Relaxed structures from a DFT study of S on As's site at the Al core of the 30° Shockley partial in AlAs (F-43m)

They can include metastable forms and reference structures, such as a clean host or a free molecule. Learned potentials proposed many of the starting structures, and made any amorphous part.

The defect in the dipole's cell (Al288As287S, charge +1), relaxed in r2SCAN:
576
Lattice="21.4726 -19.6914 0.9582 20.3661 19.6914 -0.876 0 0 16.0645" pbc="T T T"
As 12.512 9.426 -0.377
Al 14.851 10.231 -0.255
Al 28.769 10.236 -0.315
As 17.217 6.144 -0.206
As 24.185 6.133 -0.176
Al 26.496 6.947 -0.233
Al 19.541 6.953 -0.174
As 19.514 9.41 -0.187
As 26.466 9.401 -0.235
Al 21.835 10.224 -0.183
As 14.878 12.696 -0.229
Al 17.213 13.509 -0.154
Al 24.15 13.497 -0.177
Al 24.25 3.68 -0.122
As 21.836 12.682 -0.147
As 17.277 15.969 -0.065
As 24.172 15.956 -0.1
Al 15.239 0.419 0.038
Al 22.068 0.402 0.028
Al 19.611 16.806 -0.042
As 12.994 -0.459 0.126
Al 26.902 -2.871 0.213
Al 13.016 -2.923 0.281
As 29.34 -6.944 0.382
As 31.684 -3.558 0.375
Al 10.745 -6.308 0.465
Al 31.662 -6.07 0.483
As 10.78 -3.897 0.471
As 8.402 -7.014 0.593
Al 6.104 -2.901 0.711
Al 34.057 -2.821 0.828
As 6.15 -0.427 0.851
Al 3.911 0.444 0.958
As 41.277 -0.422 1.064
Al 38.979 0.414 1.126
As 34.166 -0.374 1.223
As 4.237 2.888 1.207
Al 6.597 3.688 1.273
As 6.654 6.15 1.373
Al 34.542 3.735 1.472
As 34.578 6.186 1.511
As 32.22 2.993 1.628
Al 9 6.937 1.554
Al 11.346 10.269 1.608
As 11.44 2.822 1.664
As 13.706 6.143 1.708
Al 29.955 7.011 1.656
As 29.939 9.454 1.675
As 9.598 -0.614 1.756
Al 13.763 3.683 1.784
Al 27.709 3.69 1.825
As 20.706 6.134 1.842
As 27.664 6.145 1.77
Al 23.022 6.949 1.832
Al 16.039 6.957 1.789
As 16.022 9.417 1.766
As 22.993 9.405 1.822
Al 18.352 10.229 1.819
Al 25.308 10.217 1.782
As 25.3 12.673 1.814
S 30.059 -0.42 1.943
As 18.457 2.863 1.891
As 25.414 2.862 1.893
Al 20.773 3.679 1.903
As 18.366 12.69 1.856
Al 20.69 13.509 1.872
Al 23.061 16.803 1.936
As 23.255 -0.423 2.039
Al 25.55 0.411 2.008
As 20.741 15.969 1.959
As 16.306 -0.413 2.101
Al 11.787 0.406 2.054
Al 18.609 0.411 2.054
As 18.762 -16.816 2.207
Al 21.078 -15.984 2.169
As 21.146 -13.523 2.247
As 21.079 -3.692 2.181
Al 16.438 -2.87 2.21
Al 23.394 -2.877 2.184
Al 16.524 -12.696 2.307
Al 23.47 -12.703 2.255
As 16.529 -10.239 2.332
As 23.496 -10.24 2.283
Al 18.843 -9.424 2.286
Al 25.824 -9.423 2.326
As 18.822 -6.965 2.268
As 25.822 -6.955 2.298
Al 21.138 -6.15 2.251
As 14.14 -3.706 2.308
As 28.101 -3.657 2.273
Al 30.42 -2.844 2.319
Al 32.184 0.654 2.329
Al 14.182 -6.165 2.351
Al 28.153 -6.139 2.368
Al 9.565 -3.015 2.397
As 30.496 -10.273 2.468
Al 11.896 -9.451 2.464
As 11.881 -7.003 2.497
As 32.84 -6.937 2.511
Al 7.241 -6.206 2.613
Al 35.188 -6.159 2.727
As 7.255 -3.755 2.669
Al 7.501 0.416 2.737
As 35.243 -3.696 2.815
Al 37.6 -2.887 2.908
As 2.841 -0.423 2.974
Al 0.55 0.42 3.032
As 37.807 -0.43 3.107
Al 35.513 0.383 3.208
As 7.819 2.827 3.266
As 35.666 2.859 3.442
Al 33.436 6.997 3.54
Al 10.188 3.594 3.606
As 10.182 6.079 3.591
As 12.512 9.423 3.639
Al 31.15 3.831 3.669
As 31.104 6.257 3.659
Al 12.511 6.944 3.693
Al 28.78 10.245 3.699
As 28.9 2.845 3.802
As 14.943 2.86 3.832
As 17.211 6.135 3.812
As 24.191 6.136 3.838
Al 19.537 6.95 3.845
Al 26.501 6.957 3.783
As 19.516 9.409 3.829
As 26.473 9.412 3.78
Al 14.849 10.236 3.762
Al 21.837 10.227 3.835
As 14.869 12.703 3.79
Al 24.165 13.508 3.839
As 21.946 2.858 3.92
Al 17.275 3.677 3.882
Al 24.249 3.682 3.896
As 21.847 12.688 3.869
Al 17.205 13.511 3.865
As 24.219 15.973 3.914
As 26.707 -0.428 4.028
Al 22.092 0.405 4.037
Al 28.994 0.389 3.983
As 17.259 15.972 3.96
Al 19.592 16.804 3.978
As 19.796 -0.419 4.055
Al 15.084 0.411 4.077
As 22.223 -16.81 4.171
Al 17.606 -15.99 4.228
Al 24.554 -15.981 4.181
As 17.608 -3.696 4.214
As 24.574 -3.697 4.215
Al 19.913 -2.874 4.181
As 12.748 -0.427 4.191
As 17.668 -13.528 4.3
As 24.628 -13.521 4.266
Al 19.985 -12.705 4.262
Al 26.961 -12.707 4.33
As 20.002 -10.243 4.291
As 26.997 -10.239 4.347
Al 22.322 -9.427 4.287
As 15.355 -6.975 4.342
As 22.307 -6.967 4.267
Al 17.662 -6.152 4.278
Al 24.631 -6.156 4.293
Al 12.958 -2.882 4.301
Al 26.89 -2.875 4.262
As 13.07 -10.254 4.44
Al 15.376 -9.429 4.352
As 29.345 -6.941 4.4
As 31.705 -3.564 4.382
Al 29.331 -9.424 4.451
Al 10.69 -6.148 4.489
Al 31.673 -6.076 4.48
As 10.646 -3.657 4.501
As 8.395 -6.994 4.608
Al 6.175 -2.899 4.722
Al 34.097 -2.838 4.826
As 6.436 -0.432 4.817
Al 4.095 0.413 4.944
Al 32.252 0.652 4.918
As 41.207 -0.422 5.091
As 34.407 -0.427 5.249
Al 38.912 0.416 5.162
As 4.267 2.871 5.214
Al 6.614 3.678 5.272
As 6.663 6.143 5.377
Al 34.571 3.754 5.476
As 34.593 6.201 5.53
As 32.278 2.991 5.645
Al 9.004 6.937 5.563
Al 11.345 10.273 5.621
As 11.396 2.792 5.706
As 13.694 6.125 5.728
Al 29.951 7.014 5.687
As 29.937 9.456 5.695
Al 13.739 3.658 5.81
Al 27.716 3.67 5.815
As 27.665 6.131 5.775
Al 16.03 6.947 5.805
Al 23.025 6.947 5.848
As 16.018 9.41 5.779
As 22.992 9.402 5.838
Al 18.349 10.225 5.834
Al 25.307 10.212 5.799
As 25.295 12.666 5.836
As 18.463 2.862 5.905
As 25.414 2.856 5.903
Al 20.779 3.678 5.919
As 20.709 6.133 5.858
As 18.367 12.686 5.868
Al 20.691 13.509 5.884
Al 23.066 16.808 5.937
As 30.257 -0.384 5.961
Al 18.624 0.41 6.039
Al 25.539 0.404 6.034
As 20.746 15.97 5.964
As 16.327 -0.42 6.055
As 23.244 -0.426 6.061
As 18.743 -16.815 6.224
Al 21.064 -15.984 6.187
As 21.076 -3.693 6.203
Al 16.439 -2.876 6.21
Al 23.39 -2.879 6.206
As 21.138 -13.524 6.263
Al 16.534 -12.687 6.324
Al 23.461 -12.701 6.272
As 23.491 -10.24 6.299
Al 18.846 -9.42 6.305
Al 25.819 -9.428 6.345
As 18.821 -6.963 6.29
As 25.817 -6.964 6.314
Al 21.137 -6.151 6.271
As 14.141 -3.714 6.286
As 28.117 -3.676 6.29
Al 30.442 -2.817 6.333
Al 11.657 0.392 6.273
As 16.533 -10.232 6.354
Al 11.895 -9.456 6.448
As 11.883 -7.01 6.443
Al 14.186 -6.171 6.35
Al 28.146 -6.142 6.387
As 30.497 -10.274 6.481
As 32.835 -6.933 6.526
Al 7.236 -6.218 6.641
Al 9.537 -3.012 6.634
As 7.232 -3.772 6.723
Al 35.181 -6.153 6.751
As 35.226 -3.689 6.855
Al 37.582 -2.876 6.937
As 2.868 -0.415 6.918
Al 0.57 0.42 6.999
Al 7.367 0.441 6.96
As 37.759 -0.417 7.17
As 9.54 -0.605 7.257
Al 35.463 0.444 7.302
As 7.78 2.861 7.303
As 35.663 2.898 7.473
Al 10.165 3.612 7.636
As 10.173 6.092 7.609
Al 33.429 7.006 7.555
Al 31.123 3.757 7.665
As 31.115 6.206 7.666
Al 12.506 6.949 7.709
As 12.51 9.426 7.653
Al 28.77 10.234 7.717
As 14.966 2.862 7.845
As 28.857 2.879 7.831
As 17.217 6.144 7.827
Al 26.502 6.937 7.797
As 19.514 9.41 7.846
As 26.469 9.394 7.794
Al 14.849 10.233 7.777
As 14.875 12.698 7.802
Al 29.01 0.434 7.93
As 21.949 2.854 7.938
Al 17.286 3.689 7.894
Al 24.257 3.674 7.914
As 24.189 6.128 7.855
Al 19.542 6.953 7.86
Al 21.835 10.223 7.851
As 21.835 12.682 7.886
Al 17.21 13.511 7.878
Al 24.15 13.497 7.856
As 24.171 15.956 7.933
As 26.72 -0.419 8.036
As 17.275 15.971 7.967
Al 19.609 16.806 7.99
As 19.766 -0.416 8.078
Al 15.24 0.419 8.072
Al 22.075 0.4 8.059
As 22.228 -16.811 8.177
Al 24.56 -15.985 8.184
As 17.59 -3.689 8.232
As 24.581 -3.695 8.229
Al 19.9 -2.871 8.198
As 12.995 -0.459 8.159
Al 17.61 -15.984 8.254
As 17.671 -13.523 8.319
As 24.629 -13.525 8.273
Al 19.986 -12.703 8.281
Al 26.965 -12.72 8.34
As 20.005 -10.243 8.308
Al 22.324 -9.427 8.305
As 22.31 -6.967 8.283
Al 24.632 -6.154 8.308
Al 17.652 -6.148 8.296
Al 13.016 -2.923 8.313
Al 26.9 -2.869 8.262
As 26.995 -10.251 8.361
Al 15.366 -9.423 8.369
As 15.339 -6.966 8.362
As 29.341 -6.954 8.417
As 31.693 -3.598 8.405
As 13.05 -10.231 8.457
Al 29.328 -9.432 8.467
Al 10.745 -6.309 8.497
Al 31.668 -6.085 8.507
As 10.78 -3.897 8.503
As 8.403 -7.016 8.624
Al 6.103 -2.901 8.743
Al 34.05 -2.816 8.858
As 6.149 -0.427 8.883
Al 3.909 0.444 8.99
As 41.276 -0.422 9.095
Al 38.977 0.413 9.158
As 4.235 2.887 9.239
As 34.209 -0.373 9.256
Al 6.596 3.687 9.305
As 6.653 6.148 9.406
Al 34.547 3.754 9.509
As 34.587 6.201 9.544
Al 8.999 6.936 9.586
Al 11.345 10.268 9.641
As 11.44 2.822 9.697
As 32.239 3.019 9.666
As 13.704 6.146 9.741
Al 29.957 7.007 9.687
As 29.941 9.452 9.706
As 9.598 -0.614 9.789
Al 13.762 3.685 9.816
As 27.667 6.139 9.801
Al 16.038 6.958 9.821
As 16.02 9.419 9.798
Al 25.311 10.212 9.812
As 25.301 12.67 9.845
As 18.46 2.862 9.924
As 25.422 2.857 9.927
Al 20.778 3.677 9.935
Al 27.723 3.682 9.861
As 20.709 6.133 9.874
Al 23.027 6.946 9.864
As 22.995 9.403 9.853
Al 18.35 10.23 9.852
As 18.364 12.691 9.888
Al 20.688 13.51 9.905
As 30.08 -0.43 9.962
Al 25.56 0.403 10.043
As 20.739 15.97 9.991
Al 23.059 16.803 9.968
As 16.311 -0.412 10.134
As 23.259 -0.423 10.074
Al 11.787 0.407 10.086
Al 18.615 0.41 10.087
As 18.759 -16.816 10.239
Al 21.075 -15.986 10.201
As 21.079 -3.692 10.213
Al 16.439 -2.87 10.243
Al 23.393 -2.877 10.216
As 21.143 -13.526 10.279
Al 16.53 -12.688 10.34
Al 23.466 -12.709 10.288
As 23.49 -10.247 10.315
Al 18.846 -9.421 10.318
As 18.822 -6.963 10.301
As 25.81 -6.973 10.329
Al 21.138 -6.149 10.283
As 14.141 -3.705 10.341
As 28.096 -3.693 10.305
Al 30.416 -2.834 10.339
Al 32.213 0.669 10.335
As 16.532 -10.233 10.364
Al 25.817 -9.435 10.358
Al 14.182 -6.165 10.383
Al 28.136 -6.153 10.399
Al 9.565 -3.016 10.429
As 30.495 -10.276 10.501
Al 11.896 -9.45 10.496
As 11.882 -7.003 10.529
As 32.838 -6.942 10.546
Al 7.241 -6.208 10.645
As 7.255 -3.756 10.701
Al 35.184 -6.158 10.759
As 35.24 -3.697 10.846
Al 7.5 0.416 10.769
Al 37.596 -2.885 10.942
As 2.839 -0.423 11.007
As 37.819 -0.43 11.145
Al 0.547 0.42 11.065
Al 35.523 0.378 11.242
As 7.819 2.827 11.299
As 35.666 2.858 11.475
Al 10.188 3.594 11.639
As 10.181 6.079 11.624
Al 33.436 7.001 11.572
Al 31.147 3.831 11.703
As 31.106 6.26 11.693
Al 12.509 6.947 11.728
As 12.51 9.426 11.676
Al 28.781 10.244 11.73
As 17.212 6.136 11.843
Al 26.505 6.954 11.814
As 26.474 9.41 11.812
Al 14.847 10.237 11.795
As 14.867 12.703 11.823
As 14.944 2.86 11.863
As 28.894 2.861 11.859
Al 17.276 3.678 11.913
Al 24.256 3.678 11.926
As 24.194 6.134 11.871
Al 19.538 6.95 11.875
As 19.516 9.409 11.86
Al 21.838 10.226 11.865
As 21.847 12.687 11.9
Al 17.202 13.512 11.899
Al 24.165 13.507 11.869
As 24.219 15.972 11.945
Al 28.999 0.39 12.014
As 21.951 2.857 11.954
As 17.256 15.972 11.994
Al 19.589 16.804 12.011
As 19.803 -0.418 12.091
As 26.7 -0.423 12.085
Al 15.085 0.412 12.108
Al 22.102 0.404 12.074
As 22.221 -16.811 12.204
Al 24.552 -15.983 12.213
As 17.609 -3.694 12.247
As 24.573 -3.699 12.246
Al 19.914 -2.873 12.213
As 12.748 -0.426 12.223
Al 17.604 -15.992 12.262
As 17.67 -13.528 12.332
As 24.626 -13.523 12.299
Al 19.985 -12.705 12.295
As 20.001 -10.244 12.324
Al 22.321 -9.428 12.32
As 22.305 -6.968 12.3
Al 17.664 -6.151 12.311
Al 24.628 -6.157 12.322
Al 12.958 -2.881 12.334
Al 26.892 -2.872 12.276
Al 26.96 -12.709 12.363
As 26.995 -10.243 12.379
Al 15.378 -9.426 12.385
As 15.356 -6.973 12.375
As 29.344 -6.948 12.43
As 31.706 -3.585 12.412
As 13.072 -10.251 12.474
Al 29.329 -9.426 12.484
Al 10.69 -6.148 12.521
Al 31.672 -6.078 12.519
As 10.646 -3.657 12.534
As 8.396 -6.995 12.64
Al 6.175 -2.899 12.754
As 6.436 -0.432 12.849
Al 34.086 -2.849 12.858
Al 32.294 0.675 12.925
Al 4.094 0.413 12.976
As 41.208 -0.423 13.129
Al 38.913 0.414 13.2
As 4.267 2.871 13.247
As 34.425 -0.443 13.286
Al 6.614 3.678 13.304
As 6.663 6.143 13.411
Al 34.574 3.76 13.507
As 34.596 6.205 13.562
Al 9.004 6.938 13.596
As 11.396 2.792 13.738
As 32.284 3.004 13.682
Al 29.951 7.018 13.717
As 29.937 9.459 13.729
Al 11.343 10.278 13.66
Al 13.739 3.658 13.841
Al 27.713 3.683 13.846
As 13.694 6.125 13.76
As 27.663 6.141 13.819
Al 16.03 6.947 13.837
As 16.019 9.41 13.811
Al 25.307 10.212 13.83
As 18.463 2.863 13.937
As 25.415 2.859 13.943
Al 20.778 3.678 13.949
As 20.709 6.134 13.889
Al 23.025 6.947 13.877
As 22.993 9.403 13.869
Al 18.349 10.225 13.865
As 18.367 12.685 13.899
As 25.295 12.667 13.867
Al 20.692 13.508 13.915
As 30.299 -0.364 14.034
As 20.747 15.969 13.996
Al 23.066 16.808 13.968
As 16.327 -0.42 14.086
As 23.251 -0.423 14.109
Al 18.624 0.41 14.07
Al 25.548 0.407 14.073
Al 21.064 -15.985 14.22
As 21.078 -3.692 14.237
Al 16.439 -2.875 14.242
Al 23.392 -2.877 14.234
As 18.744 -16.816 14.258
As 21.138 -13.524 14.296
Al 23.461 -12.7 14.305
As 23.491 -10.239 14.331
Al 18.848 -9.419 14.338
As 18.823 -6.961 14.323
As 25.818 -6.962 14.345
Al 21.139 -6.149 14.303
As 14.142 -3.713 14.318
As 28.12 -3.672 14.312
Al 30.442 -2.801 14.341
Al 11.657 0.392 14.305
Al 16.537 -12.684 14.355
As 16.535 -10.23 14.386
Al 25.82 -9.426 14.376
Al 14.186 -6.17 14.383
Al 28.147 -6.139 14.41
As 30.497 -10.272 14.515
Al 11.896 -9.454 14.48
As 11.884 -7.008 14.476
As 32.831 -6.926 14.569
Al 7.236 -6.218 14.672
Al 9.537 -3.011 14.666
Al 35.18 -6.155 14.787
As 7.232 -3.772 14.755
As 35.224 -3.692 14.889
Al 37.58 -2.877 14.971
As 2.87 -0.416 14.951
Al 0.572 0.42 15.033
Al 7.367 0.441 14.992
As 37.755 -0.418 15.211
As 9.54 -0.605 15.289
Al 35.455 0.438 15.33
As 7.78 2.861 15.336
As 35.663 2.891 15.504
As 10.173 6.092 15.642
Al 33.431 7.006 15.585
Al 10.165 3.612 15.668
Al 31.129 3.77 15.687
As 31.114 6.213 15.701
Al 12.507 6.948 15.742
Al 29.026 0.452 15.946
As 14.966 2.862 15.876
As 28.864 2.886 15.877
Al 17.285 3.689 15.925
As 21.944 2.856 15.971
As 19.761 -0.416 16.111
As 26.753 -0.417 16.093
As 22.229 -16.811 16.21
Al 24.561 -15.983 16.217
Al 19.9 -2.871 16.23
Al 17.611 -15.986 16.287
As 24.631 -13.523 16.306
Al 19.986 -12.703 16.314
As 20.006 -10.242 16.341
Al 22.326 -9.425 16.338
As 22.313 -6.964 16.316
Al 24.636 -6.151 16.338
Al 17.652 -6.148 16.329
As 17.59 -3.689 16.265
As 24.583 -3.69 16.261
As 17.671 -13.525 16.352
Al 26.966 -12.716 16.373
As 26.997 -10.246 16.393
Al 15.366 -9.423 16.401
As 15.339 -6.966 16.394
As 13.05 -10.231 16.49
Al 29.33 -9.428 16.5
